DFT results

Within r²SCAN+D3(BJ)-ATM, a (100)-oriented surface of InAl2As3 (Pmn21) (d_slab = 4.1 Å) is found to have an IP of 5.75 eV.
A (010)-oriented surface of ordered PbS0.2Te0.8 (C2/m) (d_slab = 6.7 Å) was studied in BEEF-vdW, where its IP equals 4.58 eV.
Within r2SCAN, a (100)-oriented surface of CsCu2Cl2I (P21/m) (d_slab = 21.2 Å) is found to have an IP of 4.55 eV.
Within r²SCAN+rVV10, a (010)-oriented surface of Pb3Zn2S5 (C2/m) (d_slab = 8.2 Å) is found to have an IP of 5.17 eV.
The (001) surface of KHgS (C2/m) (21.3 Å film) was studied in PBE0@PBE, where its IP equals 3.85 eV.
A (010)-oriented surface of K5H3F2 (C2/m) (d_slab = 5.8 Å) was studied in r2SCAN, where its IP equals 3.61 eV.
Within HISS, a (010)-oriented surface of In5N2P3 (Cm) (d_slab = 7.8 Å) is found to have an IP of 6.01 eV.
A (001)-oriented surface of α-magnesium sesquicarbide (d_slab = 7.4 Å) was studied in LDA, where its IP equals 4.03 eV.